Computed values

gas-phase dissociative electron attachment e⁻ + SnH3(hmds) → SnH2(hmds)⁻ + H, hmds: bis(trimethylsilyl)amido / PBE0-D3(BJ)//ωB97X-D3(BJ) (remark: not checked against measurements) / thermochemical threshold Eth(0 K): 0.78 eV
monoclinic HfO2 in P21/c, Sn on Hf's site next to Sr on Hf's site, charge -1, spin 1/2, about C1 symmetry, nucleus: O with 3 Hf at 2.05 to 2.12 Å, 2.71 Å from the atom with the most spin / r²SCAN on HSE06 geometries (remark: this charge is never the stable one) / electric quadrupole interaction constant eQV_zz/h of O-17: -0.53 MHz / integrated spin magnetization in the atom's Voronoi volume: 0.026 electrons
HfSiO4 in I41/amd, F on O's site next to a vacancy of Hf, charge 0, spin 1/2, about C1 symmetry, nucleus: Hf with 8 O at 1.97 to 2.39 Å, 2.39 Å from the atom with the most spin / HSE06 hybrid DFT (remark: this charge is never the stable one; the isotropic part lacks core polarization) / ¹⁷⁷Hf isotropic hyperfine parameter a_iso: -10.8 MHz / ¹⁷⁷Hf dipolar HFC A_dip (A∥ = A_iso + 2A_dip): -0.44 MHz
N_O in amorphous Ga-Zn oxide (Ga:Zn = 1:2), at an O site originally bonded to Ga at 1.77 Å, Zn at 1.90 Å, Zn at 1.96 Å / HISS (remark: a learned potential made the glass; not checked against measurements, and a related check on crystals missed; a single hole may be bound too weakly; one site in one model) / effective electron correlation energy (U): 0.53 eV
Rh in Fm-3m, in shear on (001) along [110], other stresses relaxed / r2SCAN meta-GGA / relative volume change at 1.4% shear strain: 0.0 % / relative volume change at 3.5% shear strain: 0.1 % / relative volume change at 7% shear strain: 0.5 % / relative volume change at 10.5% shear strain: 1.1 %
w-AlN, Mg(Al)-H(i) associate, net spin 1 μB at charge +1 and 0 μB at charge 0 / HSE06 hybrid DFT (remark: such values missed their lab check) / effective phonon energy ħΩ in charge state +1, along the +1/0 configuration coordinate: 49 meV / lattice relaxation energy in charge state 0, starting from the relaxed structure of charge state +1: 0.79 eV / Huang–Rhys factor S for relaxation in charge state 0 from the geometry of charge state +1: 11 / effective phonon energy ħΩ in charge state 0, along the +1/0 configuration coordinate: 63 meV / emission linewidth at 0 K for electron capture by the +1 charge state: 0.59 eV
InP in F-43m, Be_In at the P-core Lomer edge dislocation, Burgers vector 1/2⟨110⟩, line along ⟨110⟩, glide plane (001), core structure: 5/7 ring, one defect per 16.7 Å of line / r2SCAN meta-GGA (remark: the crystal between the cell's cores is strongly sheared) / nearest-neighbor distance of Be at the dislocation core, charge state -1: 2.16 Å / net atomic charge of Be at the dislocation core from Löwdin population analysis, charge state -1: 1.40 e / distance of the lowest-energy site from the dislocation core centre, charge state -1: 4.7 Å / percentage excess in Voronoi volume, in the pristine core, at its preferred site in charge state -1: -8.1 %
hydrogen-covered germanium (001) 2×1 surface, neutral Te atom on Ge's site, 1.28 nm² cell / r²SCAN+rVV10 / mean Te–host bond length in the top atomic layer, without that site's H: 2.71 Å
bond-breaking step that turns adsorbed CH3CHCHC(CH3)O into adsorbed CH3CCHC(CH3)O plus hydrogen adatom on Al/Ru-terminated RuAl(110) / r²SCAN+rVV10//rev-vdW-DF2 (remark: not checked against measurements; the slab's lower magnetic state isn't used) / reaction energy with each species adsorbed separately: -0.20 eV
oxygen vacancy (V_O) in the vicinity of the GeO2/Ge(001) interface, 0.4 Å into the amorphous GeO2 from interface 1, at a site bonded to 2 Ge / HSE06 hybrid DFT (remark: one site in one model; this method missed its lab check) / isotropic HFCC (73Ge) of the atom with the largest spin population, charge state +1: -198.3 MHz
zinc-blende ZnS, Na(Zn)-H(i) associate, in its lowest form at each charge / HSE06 hybrid DFT (remark: the pair may not be bound; not checked against measurements) / algebraically smallest eigenvalue of Pij, the elastic dipole tensor, in the -2 charge state with EF at the valence-band edge (positive if the crystal expands): 7.2 eV / intermediate principal value of the force dipole tensor (elastic dipole, positive for dilation of the crystal) in the -2 charge state, EF at the valence band top: 7.3 eV / P_max(q = -2, EF = E_VBM), largest eigenvalue of the elastic dipole tensor (positive = expansion): 9.3 eV
zinc-blende AlAs, O(As), charge +1, C3v symmetry, local vibrational mode: the 3rd highest of 5, mostly of atoms other than the defect's O, degenerate, in a phonon gap / r2SCAN meta-GGA (remark: its lab check passed, but had no case like this; the structure may be metastable in r2SCAN) / harmonic vibrational wavenumber: 313 cm^-1 / harmonic wavenumber for a supercell of 64 lattice sites with single-k-point sampling: 312 cm^-1